We ran r2SCAN meta-GGA on KEu(NH2)3 in P2_1/c, #14 and found that its plasma frequency is 0.99 eV, its rms band velocity at the Fermi level is 1.62 ×10⁵ m/s, its λ × ρ0 is 131 ×10⁻¹⁶ Ω m², its minimum plasma frequency is 0.93 eV, its Drude plasma energy (maximum over directions) is 1.08 eV and its ρλ product along the best axis is 74.9 ×10⁻¹⁶ Ω m².
We ran r²SCAN+rVV10 on RbCuZrTe2S in Cmcm and found that its Rb 4p orbital occupancy per atom is 6.0, its normalized first moment of the occupied Rb 4p projected density of states about EF is -11.80 eV, its Cu 3d orbital occupancy per atom is 9.7, its normalized first moment of the occupied Cu 3d projected density of states about EF is -2.74 eV, its Zr 4d orbital occupancy per atom is 2.8 and its normalized first moment of the occupied Zr 4d projected density of states about EF is -3.34 eV.
When BaZr2Bi2 in I4/mmm, #139 is calculated with r²SCAN+rVV10, the partial DOS of Ba 5d states at EF per eV and Ba atom is 0.23, the partial DOS of Zr 4d states at EF per eV and Zr atom is 1.13, the partial DOS of Bi 6s states at EF per eV and Bi atom is 0.013 and the partial DOS of Bi 6p states at EF per eV and Bi atom is 0.094.
When C16H12CdCl2N4O2 in C2/c, #15 is calculated with r²SCAN+rVV10, the calculated E_gap is 3.31 eV.
When Cs2MgCd2Se4 in C2/m is calculated with r²SCAN+rVV10, the electron effective mass along a direction 5° from [100] is 0.21 m₀, the electron effective mass along [010] is 0.23 m₀ and the effective electron mass at 5° to the ab-plane normal is 0.28 m₀.
When spinel HgAl2S4 is calculated with HSE06 hybrid DFT, the calculated E_gap is 2.37 eV.
When Ga2TiO5 in C2/c, #15 is calculated with r²SCAN+SOC, the valence-band spin splitting Δv is 0.00 meV, the k-linear spin-splitting coefficient of the valence band is 0.00 eV Å, the energy separation of the spin-split conduction bands is 0.00 meV and the spin-splitting coefficient α for conduction electrons is 0.00 eV Å.
We ran r²SCAN+U+rVV10 on InV(BF4)F2 in P1, #1 and found that its C44 is 6.6 GPa, its C55 is 9.7 GPa, its C66 is 19.4 GPa, its C14 is 3.4 GPa, its C15 is -0.3 GPa and its C16 is 10.5 GPa.
When RbIn2TaCl8 in P2/m is calculated with r²SCAN+rVV10, the m*_DOS (electrons) is 2.5 m₀, the Nc at room temperature is 9.6e+19 per cm³, the energy separation between the two lowest conduction bands is 0.09 eV, the hole effective mass mp* is 0.83 m₀, the density of states effective mass of holes is 2.4 m₀ and the effective valence band density of states (300 K) is 9.2e+19 per cm³.
We ran r²SCAN+SOC on bismuth disulfide in P2_1, #4 and found that its valence-band spin splitting Δv is 26 meV, its energy separation of the spin-split conduction bands is 120 meV and its spin-splitting coefficient α for conduction electrons is 0.66 eV Å.
We ran r2SCAN meta-GGA on WMo in P4/nmm and found that its partial DOS of W 5d states at EF per eV and W atom is 0.39 and its partial DOS of Mo 4d states at EF per eV and Mo atom is 0.44.
We ran r²SCAN+U+rVV10 on (NH4)2MnCl6 in I4/m, #87 and found that its electron effective mass m* is 1.30 m₀.
We ran r2SCAN meta-GGA on Zr2InN in P6_3/mmc, #194 and found that its compression modulus is 143 GPa.
We ran r2SCAN meta-GGA on CsAgInF6 in Imma, #74 and found that its largest on-site spin moment (sphere-integrated) is 0.49 μB, its avg. spin splitting (VBM − 1 eV to VBM) is 0.019 eV, its average spin splitting within 1 eV above the conduction band minimum is 0.005 eV and its energy difference E_non-AM − EAM between the most stable non-altermagnetic and altermagnetic orders is 0.0 meV per magnetic atom.
When C8H12FN7O3 in P-1, #2 is calculated with r²SCAN+SOC, the valence-band spin splitting Δv is 0.00 meV, the k-linear spin-splitting coefficient of the valence band is 0.00 eV Å, the energy separation of the spin-split conduction bands is 0.00 meV and the spin-splitting coefficient α for conduction electrons is 0.00 eV Å.
We ran r²SCAN+SOC on RbTl3Br6 in P2_1/c, #14 and found that its valence-band spin splitting Δv is 0.00 meV, its k-linear spin-splitting coefficient of the valence band is 0.00 eV Å, its energy separation of the spin-split conduction bands is 0.00 meV and its spin-splitting coefficient α for conduction electrons is 0.00 eV Å.
We ran r²SCAN shifted to the HSE06 gap on Y4O4Se3 in Amm2, #38 and found that its RI (long-wavelength limit) is 2.71, its optical permittivity ε_opt is 7.32, its index of refraction at 589 nm is 3.42, its long-wavelength Δn is 1.237, its birefringence at a wavelength of 589 nm is 2.647 and its direct optical absorption onset E_onset at 1 μm⁻¹ is 2.30 eV.
When Na2LiMnH6 in Fm-3m, #225 is calculated with r2SCAN meta-GGA, the electric field gradient Vzz at Na is -0.29 ×10²¹ V/m², the EFG asymmetry parameter η at the Na site is 0.00, the magnitude of e²qQ/h at the Na site is 0.733 MHz, the maximum sodium nuclear quadrupole resonance (NQR) frequency is 0.366 MHz, the electric field gradient Vzz at Li is 0.005 ×10²¹ V/m² and the EFG asymmetry parameter η at the Li site is 0.00.
When C26H30N8O6S2 in P-1, #2 is calculated with r²SCAN+rVV10, the volume per atom is 9.3 Å^3/atom.
We ran r2SCAN meta-GGA on Zr2Ni2Cu2InAl in P-4m2 and found that its electric field gradient Vzz at Ni is 0.91 ×10²¹ V/m², its EFG asymmetry parameter η at the Ni site is 0.73, its magnitude of e²qQ/h at the Ni site is 3.58 MHz, its maximum nickel nuclear quadrupole resonance (NQR) frequency is 1.94 MHz, its electric field gradient Vzz at Cu is 1.13 ×10²¹ V/m² and its EFG asymmetry parameter η at the Cu site is 0.56.
When Zr2FeCo in P4/mmm, #123 is calculated with r2SCAN meta-GGA, the magnetisation μ0M is 0.23 T and the DOS spin polarization at EF is 33 %.
We ran GW (G0W0 from r²SCAN) on beta-strontium orthosilicate and found that its calculated minimum vertical gap between the valence and conduction bands is 7.53 eV, its Z_VBM is 0.79, its quasiparticle renormalization factor Z at the CBM is 0.86, its calculated band gap with SOC is 7.50 eV and its calculated direct gap Eg,dir with spin-orbit coupling included is 7.53 eV.
We ran r2SCAN meta-GGA on YMg4Pt2 in P4_2/mnm, #136 and found that its shortest Mg–Pt bond length is 2.68 Å and its shortest Y–Pt bond length is 2.98 Å.
We ran r²SCAN shifted to the HSE06 gap on Mg2MnSc3S8 in C2/m, #12 and found that its index of refraction at 5° to the a-axis for a wavelength of 589 nm is 2.09, its refractive index nb at 589 nm is 2.27 and its refractive index at 589 nm nearly normal to the ab plane is 2.47.
When Cs3ThF7 in Cm is calculated with r2SCAN meta-GGA, the m*_DOS (electrons) is 0.61 m₀, the Nc at room temperature is 1.2e+19 per cm³, the energy separation between the two lowest conduction bands is 0.94 eV, the hole effective mass mp* is 30 m₀, the density of states effective mass of holes is 19 m₀ and the effective valence band density of states (300 K) is 2.2e+21 per cm³.
When Na3MnF6 in P21/c is calculated with r²SCAN+U, the electron effective mass along [010] is 7.3 m₀ and the me*[100] is 23 m₀.
We ran r²SCAN+rVV10 on Li2PdI6 in P-31m, #162 and found that its heat of formation is -0.68 eV atom⁻¹.
We ran r2SCAN meta-GGA on Y6Pd5Cu in Cmmm and found that its average atomic basin volume of yttrium from Bader analysis is 15.7 Å³, its average atomic basin volume of palladium from Bader analysis is 27.6 Å³ and its average atomic basin volume of copper from Bader analysis is 23.5 Å³.
We ran r²SCAN+rVV10 on C13H9BF2N2O in Cc, #9 and found that its effective mass of holes in the b direction is 6.2 m₀, its hole eff. mass (7° from ab-plane normal) is 6.5 m₀ and its mh* (7° from a) is 9.9 m₀.
When U3Ni5Al19 in Cmcm, #63 is calculated with r2SCAN meta-GGA, the Al 3p orbital occupancy per atom is 2.1 and the normalized first moment of the occupied Al 3p projected density of states about EF is -3.75 eV.
We ran r2SCAN meta-GGA on Ta4CrFe3 in P4/mmm, #123 and found that its shortest Ta–Cr bond length is 2.65 Å and its shortest Ta–Fe bond length is 2.65 Å.
When C7H7Cl2CuN7 in P-1, #2 is calculated with r²SCAN+rVV10, the H 1s orbital occupancy per atom is 0.7, the band center ε_1s − E_VBM of occupied H states is -5.90 eV, the Cl 3p orbital occupancy per atom is 5.7 and the band center ε_3p − E_VBM of occupied Cl states is -1.47 eV.